First-principles data

α-bismuth tantalate; PBEsol; ΔHf: -2.31 eV atom⁻¹